Simulation summary

Si0.5Ge0.5(100)-(2×1), with one Cl on each dimer atom, etch step (*Ge)(*Si)(*SiCl)GeCl + HCl(g) → (*Ge)(*SiCl)GeCl2 + *SiH (HCl breaking the Ge-Si back bond), at the Ge that starts bonded to Cl at 2.16, Si at 2.41, Si at 2.47 and Ge at 2.44 Å, whose 2.41 Å bond breaks, 1.22 nm² cell | transition-state theory on rev-vdW-DF2//r2SCAN+rVV10 (remark: r2SCAN+rVV10 missed its lab check on barriers; a higher saddle may lie on the way; a lower path may exist; one random arrangement of the alloy; other bonds change too) | log10 reaction rate (s⁻¹ per free site, from gas, 1 Torr, 25 °C): -23.0 | log10 reaction rate (s⁻¹ per free site, from gas, 1 Torr, 250 °C): -12.0 | log10 reaction rate (s⁻¹ per free site, from gas, 1 Torr, 600 °C): -6.0 | log10 of the elementary-step rate constant in s⁻¹ from the adsorbed state at T = 25 °C: -16.5
mono-H-terminated Si(100)-(2×1) (one H bonded to each dimer atom), etch step (*Si)2(*SiH)Si(OH) + H2O(g) → (*Si)2Si(OH)2 + *SiH2 (H2O breaking the Si-Si dimer bond), 1.18 nm² cell | transition-state theory on RPBE//r2SCAN+rVV10 (remark: r2SCAN+rVV10 missed its lab check on barriers) | log10 of the rate per empty site in s⁻¹ for gas-phase reactant at 1 Torr crossing the barrier at 25 °C: -22.2 | log10 of the rate per empty site in s⁻¹ for gas-phase reactant at 1 Torr crossing the barrier at 250 °C: -11.7 | log10 of the rate per empty site in s⁻¹ for gas-phase reactant at 1 Torr crossing the barrier at 600 °C: -6.0
(0001) face of alpha-quartz SiO2 bearing 9.7 fluorine atoms per square nanometer, etch step (*O)2SiF2 + FNO(g) → (*O)SiF3 + *ONO (FNO breaking the Si-O back bond), 1.44 nm² cell | transition-state theory on HSE06-D3(BJ)//r2SCAN+rVV10 with a CCSD(T) cluster correction (remark: r2SCAN+rVV10 missed its lab check on barriers; a lower path may exist) | log10 reaction rate (s⁻¹ per free site, from gas, 1 Torr, 25 °C): -12.6 | log10 reaction rate (s⁻¹ per free site, from gas, 1 Torr, 250 °C): -7.0 | log10 reaction rate (s⁻¹ per free site, from gas, 1 Torr, 600 °C): -3.8 | log10 of the elementary-step rate constant in s⁻¹ from the adsorbed state at T = 25 °C: -4.0
bare silicon (001) wafer surface, 2×1 reconstructed, reaction GeH4(g) → GeH3* + H* (dissociative adsorption; GeH3 goes to the Ga atom and H to the Si atom) at the two atoms of one dimer (bare Si and bare Ga), 2.36 nm² cell | transition-state theory on rev-vdW-DF2//r2SCAN+rVV10 (remark: r2SCAN+rVV10 missed its lab check on barriers) | base-10 logarithm of the per-site rate (s⁻¹, per free site) of barrier crossing from the gas at 1 Torr and 400 °C: 2.8 | base-10 logarithm of the per-site rate (s⁻¹, per free site) of barrier crossing from the gas at 1 Torr and 600 °C: 3.1 | base-10 logarithm of the per-site rate (s⁻¹, per free site) of barrier crossing from the gas at 1 Torr and 800 °C: 3.4 | base-10 logarithm of the per-site rate (s⁻¹, per free site) of barrier crossing from the gas at 1 Torr and 1000 °C: 3.6 | log10 k_ads→TS (k in s⁻¹) at 400 °C: 9.9 | log10 k_ads→TS (k in s⁻¹) at 600 °C: 10.6
bare germanium (001) wafer surface, 2×1 reconstructed, reaction GeH4(g) → GeH3* + H* (dissociative adsorption) at the two atoms of one dimer (bare Ge and bare Ge), 2.56 nm² cell | transition-state theory on RPBE//r2SCAN+rVV10 (remark: r2SCAN+rVV10 missed its lab check on barriers) | base-10 logarithm of the per-site rate (s⁻¹, per free site) of barrier crossing from the gas at 1 Torr and 300 °C: -3.7 | base-10 logarithm of the per-site rate (s⁻¹, per free site) of barrier crossing from the gas at 1 Torr and 400 °C: -2.7 | base-10 logarithm of the per-site rate (s⁻¹, per free site) of barrier crossing from the gas at 1 Torr and 500 °C: -1.9
amorphous Si3N4 with 4.3 F and 4.3 NH per nm², etch step (*N)2SiF2 + H2O(g) → (*N)SiF2(OH) + *NH (H2O breaking the Si-N back bond; once the site has reacted with 1 HF), at a site where one Si atom starts bonded to F at 1.58, F at 1.58, N at 1.73, N at 1.74 Å, 1.16 nm² cell | transition-state theory on r2SCAN+rVV10 (remark: this method missed its lab check on barriers; its edge-sharing tetrahedra may be unusually reactive; one patch of a glass that a learned potential made; one site of one small amorphous model; the surface is metastable, as it has a lower form) | log10 of the rate per empty site in s⁻¹ for gas-phase reactant at 1 Torr crossing the barrier at 25 °C: -13.0 | log10 of the rate per empty site in s⁻¹ for gas-phase reactant at 1 Torr crossing the barrier at 250 °C: -6.6 | log10 of the rate per empty site in s⁻¹ for gas-phase reactant at 1 Torr crossing the barrier at 600 °C: -3.0 | log10 k_ads→TS (s⁻¹) at 25 °C, adsorbed state as reactant: -11.3 | log10 k_ads→TS (s⁻¹) at 250 °C, adsorbed state as reactant: -1.6 | log10 k_ads→TS (s⁻¹) at 600 °C, adsorbed state as reactant: 3.6